Simulation summary

[r²SCAN] Li+Si co-substituted GaN in the zinc blende structure (cation site fractions: Li 8.33%, Si 16.7%), stress-free, Ga36Si8Li4N48 SQS supercell, one configuration (remark: not checked against measurements): energy relative to the wurtzite phase = 53.9 meV per formula unit
[LDA] AlN, layered hexagonal, buckling suppressed by constraint, cation-site dopants Be (4.17%) and Ge (4.17%), stress-free, Al44Be2Ge2N48 SQS supercell, one configuration (remark: not checked against measurements): energy relative to the wurtzite phase = 211.3 meV per formula unit
[HSE06 on r2SCAN+rVV10 geometries] zinc blende AlN with Be on 12.5% of the cation sites and Sn on 12.5% of the cation sites, stress-free, one quasi-random Al36Be6Sn6N48 cell (remark: not checked against measurements): energy relative to the wurtzite phase = 8.8 meV per formula unit
[HSE06 on r2SCAN+rVV10 geometries] rock salt ZnO with Ga on 4.17% of the cation sites and compensating vacancies on 2.08% of the cation sites, stress-free, one quasi-random Zn45Ga2O48 cell (remark: the same calculation in r2SCAN+rVV10 missed its lab check): energy relative to the wurtzite phase = 235.6 meV per formula unit
[LDA] layered hexagonal (held flat) AlN with Li on 4.17% of the cation sites and Ta on 4.17% of the cation sites, stress-free, one quasi-random Al44Li2Ta2N48 cell (remark: not checked against measurements): energy relative to the wurtzite phase = 117.0 meV per formula unit
[LDA] zinc blende ZnO with Co on 16.7% of the cation sites, stress-free, one quasi-random Zn40Co8O48 cell (remark: not checked against measurements; a structure has almost no gap, so the k-mesh may be too coarse; an electronic state is unsure): energy relative to the wurtzite phase = -3.2 meV per formula unit
[PBEsol] In/Y co-doped rocksalt AlN with 4.17% In and 4.17% Y on the cation sites, stress-free, Al44In2Y2N48 SQS supercell, one configuration (remark: the same calculation in r2SCAN+rVV10 missed its lab check): energy relative to the wurtzite phase = 272.2 meV per formula unit
[LDA] rock salt Al0.67Sc0.33N with C on 4.17% of the anion sites and O on 4.17% of the anion sites, stress-free, Al32Sc16C2N44O2 SQS supercell, one configuration (remark: the same calculation in r2SCAN+rVV10 missed its lab check): energy relative to the wurtzite phase = 20.7 meV per formula unit
[r2SCAN+rVV10] zinc blende ZnO with Li on 25% of the cation sites and Al on 25% of the cation sites, stress-free, one quasi-random Zn24Li12Al12O48 cell (remark: not checked against measurements): energy relative to the wurtzite phase = 11.1 meV per formula unit
[LDA] Li+Ta co-substituted GaN in the zinc blende structure (cation site fractions: Li 4.17%, Ta 4.17%), stress-free, Ga44Li2Ta2N48 SQS supercell, one configuration (remark: not checked against measurements): energy relative to the wurtzite phase = 42.0 meV per formula unit
[r²SCAN] Sr+Sn co-substituted AlN in the zinc blende structure (cation site fractions: Sr 12.5%, Sn 12.5%), stress-free, Al36Sr6Sn6N48 SQS supercell, one configuration (remark: not checked against measurements): energy relative to the wurtzite phase = 41.8 meV per formula unit
[r²SCAN] GaN, layered hexagonal, buckling suppressed by constraint, cation-site dopants Be (4.17%) and Ti (4.17%), stress-free, Ga44Be2Ti2N48 SQS supercell, one configuration (remark: not checked against measurements): energy relative to the wurtzite phase = 440.1 meV per formula unit